{"compound": "α-cristobalite SiO2(101) surface with 4.9 single silanol groups per nm²", "system": "band of the O-H stretch of weakly hydrogen-bonded OH bonded to Si (one mode per cell) at the reacting site after the step O-H* + Hf(OiPr)4 → O-Hf(OiPr)3* + iPrOH, 1.6 nm² supercell", "method": "PBEsol", "remark": "another conformer than in r2SCAN+rVV10; the product may have lower forms", "bond length averaged over the stretching bonds [Å]": 0.984}
{"compound": "Ru(0001), with a quarter layer of O in hcp hollows (2×2)", "system": "band of the antisymmetric Ru-O stretch of O bonded to three Ru and Si (one mode per cell) at the reacting site after the step SiMe3(NMe2) → SiMe3* + NMe2*, 1.0 nm² cell", "method": "r2SCAN+rVV10", "remark": "the product may have lower forms", "bond length averaged over the stretching bonds [Å]": 2.200, "longitudinal Cartesian force constant between the bonded atoms [eV/Å²]": 1.9, "contribution of the assigned motion to the band [%]": 74}
{"compound": "InGaZnO4 (amorphous, surface OH: 6.9 nm⁻²)", "system": "band of the symmetric C-H stretch of CH3 bonded to C (one mode per cell) at the reacting site before the step O-H* + O-ZnEt* → (O)2Zn* + C2H6 (earlier: ZnEt2 binds at O-H and loses Et as C2H6), 1.2 nm² supercell", "method": "r2SCAN+rVV10", "remark": "one small patch, and a learned potential made the glass", "bond length averaged over the stretching bonds [Å]": 1.096, "longitudinal Cartesian force constant between the bonded atoms [eV/Å²]": 29.0}
{"compound": "NH2/NH-terminated β-Si3N4(0001) (6.0 NH2 nm⁻², 6.0 NH nm⁻²)", "system": "band of the antisymmetric N-H stretch of weakly hydrogen-bonded NH2 bonded to Si (one mode per cell) at the reacting site after the step N-H* + Ru(EtCp)(dmpd) → N-Ru(EtCp)* + Hdmpd (dmpd = 2,4-dimethylpentadienyl), 1.5 nm² supercell", "method": "PBEsol", "remark": "the product may have lower forms", "bond length averaged over the stretching bonds [Å]": 1.022}
{"compound": "H/Si(001)-(2×1) (fully covered apart from the reacting sites)", "system": "band of the Si-H stretch of SiH3 bonded to Si (mixed with the Si-H stretch of SiH3 bonded to C; one mode per cell) at the reacting site after the step Si2H6(g) → SiH3* + SiH3* (at the two atoms of one dimer (bare Si and bare C)), 2.4 nm² supercell", "method": "r2SCAN+rVV10", "remark": "the product may have lower forms", "bond length averaged over the stretching bonds [Å]": 1.486, "longitudinal Cartesian force constant between the bonded atoms [eV/Å²]": 16.6, "contribution of the assigned motion to the band [%]": 73}
{"compound": "hydroxylated m-HfO2(-111) with 2.3 terminal and 2.3 bridging OH groups per nm²", "system": "band of the antisymmetric Hf-O stretch of O bonded to four Hf (one mode per cell) at the reacting site before the step (O)2HfCl2* + H2O → (O)2HfCl(OH)* + HCl (earlier: HfCl4 binds at O-H and loses Cl as HCl, then the grafted group loses Cl as HCl to another O-H), 1.3 nm² supercell", "method": "rev-vdW-DF2", "bond length averaged over the stretching bonds [Å]": 2.120}
{"compound": "anatase TiO2(101), bare", "system": "band of the Mo-O stretch of O bonded to Mo and Ti (one mode per cell) at the reacting site after the step MoO2Cl2 → MoO2Cl* + Cl*, 1.2 nm² supercell", "method": "PBEsol", "remark": "the product may have lower forms", "bond length averaged over the stretching bonds [Å]": 1.753}
{"compound": "bare Ir(111)", "system": "band of the Zn-C stretch of CH2 bonded to C and Zn (one mode per cell) at the reacting site before the step ZnEt* → Zn* + Et* (earlier: ZnEt2 dissociates at its bond to Et), 1.0 nm² cell", "method": "PBEsol", "bond length averaged over the stretching bonds [Å]": 1.950}
{"compound": "surface-hydroxylated α-Al2O3(0001) with bridge-bonded OH at an areal density of 15.3 nm⁻²", "system": "band of the antisymmetric Al-C stretch of CH3 bonded to Al (one mode per cell) at the reacting site after the step O-SiMe3* + AlMe3 → O-AlMe2* + SiMe4 (earlier: SiMe3(NMe2) binds at O-H and loses NMe2 as HNMe2), 1.4 nm² supercell", "method": "rev-vdW-DF2", "remark": "the product may have lower forms", "bond length averaged over the stretching bonds [Å]": 2.007}